Simulation summary

beta-Si₃N₄, carbon at the silicon position complexed with oxygen at the nitrogen position, charge 0, spin 1/2, on the N site with 3 Si at a mean 1.73 Å, about Cs symmetry, nucleus: Si with 4 N at 1.73 to 1.78 Å, 2.9 Å from the atom with the most spin, mean of 2 alike; r²SCAN on HSE06 geometries (remark: the isotropic part lacks core polarization); isotropic ²⁹Si hyperfine coupling a: -49.5 MHz; axial ²⁹Si hyperfine coupling b (A∥ = a + 2b): -3.40 MHz
gaseous InCl2(OSiH3), name: dichloro(siloxo)indium; ωB97M-V//ωB97X-D3(BJ); O 2p share of the orbital emptied by vertical ionization: 55 %; H 1s share of the orbital emptied by vertical ionization: 33 %; Si 3p share of the orbital emptied by vertical ionization: 7 %; root-mean-square radius of the orbital emptied by vertical ionization: 1.7 Å
polar orthorhombic (Pca21) ZrO2 with Ge on 6.25% of the cation sites, (001) film at -2% biaxial strain, one quasi-random Zr30Ge2O64 cell; GGA-PBEsol (remark: not checked against measurements); lattice constant a: 5.173 Å; lattice constant b: 4.932 Å; lattice constant c: 5.125 Å
clean Cu₂O(111), ordered monolayer of the phosphonic acid C18H39O3P (R-PO(OH)2 → RPO3H* + H*, R = octadecyl, H* on a surface anion), Γ = 4.84 molecules nm⁻², 3/cell; optB88-vdW on rev-vdW-DF2 geometries (remark: not checked against measurements; a non-stoichiometric surface may be more stable; not every molecule is bonded to the surface; protons moved, so the layer isn't quite the equation's product; includes a rearrangement of the surface); reaction energy per molecule (from the uncoated surface and the gas, negative if favourable): -4.14 eV
Ga substituting for one Ru atom at a depth of 4.3 Å in Al-terminated RuAl(100); RPBE on rescaled rev-vdW-DF2 geometries (remark: the same calculation in rev-vdW-DF2 missed its lab check on pure metals); substitution energy (Ga taken from gaseous GaH3 minus 3/2 H2, Ru returned to solid Ru): -0.69 eV
self-trapped holes (a peroxide at charge +2) in amorphous In-Ga-Zn oxide (In:Ga:Zn = 2:3:1); HSE06 (relaxed in HSE06) (remark: a learned potential made the glass; not checked against measurements, and a related check on crystals missed); standard deviation over sites at the top of the valence band of the effective correlation energy U: 0.48 eV
SiH₄ on Cl-terminated Ge(111), all top-layer Ge dangling bonds capped by Cl, molecular adsorption, coverage 0.80 nm⁻²; r²SCAN+rVV10 (remark: not checked against measurements); adsorption energy (negative if bound): -0.14 eV
InGaZnO₄ in a low-density amorphous state at 5.53 g/cm³, Zn atom (bonded to 4 O; 3.71 Å from the defect) at interstitial H (charge -1; as a hydroxyl; nearest metals Zn at 2.5 Å, Zn at 2.5 Å, Zn at 2.7 Å, Zn at 3.2 Å and Zn at 3.6 Å); r²SCAN (remark: such values missed their lab check; a learned potential made the glass; it may ionize in a larger cell; metals trap two of the electrons, and in HSE06 such forms are almost never as stable as charge +1; includes a lasting rearrangement of the glass); quadrupole coupling C_Q of ⁶⁷Zn: 27.2 MHz; field-gradient asymmetry η: 0.68
Si-rich a-SiN:H with 13 at.% H (Si₅₂N₅₆H₁₆ model), reaction Si-N + HF → Si-F + H-N of one molecule with one Si-N bond, at one 1.75 Å bond selected for its low-energy transition state, attacked Si coordinated to 3 N and 1 Si, leaving N to 3 Si at 113° and 116° to that bond; PBE0-D3(BJ) on r²SCAN+rVV10 geometries (remark: barely checked against measurements; the glass is a bond-switching model; probably about 0.2 eV too low, to judge by coupled cluster on molecules; the attacked bond doesn't fully break); transition-state energy (relative to the free gas and the empty glass): -0.24 eV; activation barrier (from the molecule's lowest state beside the bond): 0.45 eV
amorphous Ga-Zn mixed oxide with a molar Ga-to-Zn ratio of 1:2, Zn atom (bonded to 4 O; 3.56 Å from the defect) at an O vacancy holding one H (charge +1; as H on metal; the missing O was bonded to 2 Ga and 1 Zn; nearest metals Ga at 1.7 Å, Zn at 2.9 Å, Ga at 3.0 Å, Zn at 3.4 Å and Zn at 3.4 Å); r²SCAN (remark: such values missed their lab check; a learned potential made the glass; the sign means little, as η is near 1); quadrupole coupling C_Q of ⁶⁷Zn: 17.7 MHz; field-gradient asymmetry η: 0.91
isolated neutral Ca–Pd atom pair, lowest-lying state found, measured from the free-atom dissociation limit; scalar-relativistic MP2 (remark: not checked against measurements); interaction energy (0.3 Å apart): 6397.8 eV; interaction energy (0.35 Å apart): 4317.1 eV; interaction energy (0.4 Å apart): 3012.5 eV; interaction energy (0.45 Å apart): 2173.8 eV; interaction energy (0.5 Å apart): 1608.8 eV; interaction energy (0.6 Å apart): 932.0 eV
perovskite SrHfO₃ supercell of 8 formula units with 2 Sr replaced by Y and another 1 Sr removed, configuration: lowest-energy found, stress: none, space group: Pm, axes: pseudocubic (a ≤ b ≤ c); GGA-PBEsol (remark: not checked against measurements; includes local shifts around the defects); mean polar displacement of Hf along a: 0.034 Å; mean polar displacement of Hf along b: 0.000 Å; mean polar displacement of Hf along c: 0.036 Å; ionic polarization from formal charges: 12.4 μC/cm²
gas-phase dissociative electron attachment e⁻ + Ru(allyl)I(CO)3 → RuI(CO)3 + allyl⁻; ωB97M-V//ωB97X-D3(BJ) (remark: not checked against measurements); thermochemical threshold energy at 0 K: 2.02 eV
bilayer of WSSe (S-W-Se from the bottom) on WSe2 in AbA AbA stacking, stacking sequence read from the bottom up, capital letters denote anions, lattice-matched by strain; optB86b-vdW (remark: not checked against measurements; sensitive to the choice of valence shells); energy relative to AbA BcB stacking: 75.16 meV per unit cell; interlayer spacing between the facing atomic planes: 3.714 Å
alpha-Ga₂O₃ (No. 167), lithium interstitial defect; r²SCAN; Bader charge of the Li atom (defect charge +1): 0.88 e
native oxide of tungsten, modeled as amorphous WO₃ with 4.1 OH per nm², inhibitor layer of butanethiol (bound by BuSH + OH* → C4H9S* + H2O), 1.46 nm² surface unit cell; rev-vdW-DF2//r²SCAN+rVV10 (remark: r2SCAN+rVV10 missed its lab check on layers' densities and losses; one patch of a glass that a learned potential made; the full layer is unfavourable at 200 °C and 100 Pa; this layer may not form); reaction energy per added molecule (from 3.4 to 4.1 per nm²): 0.29 eV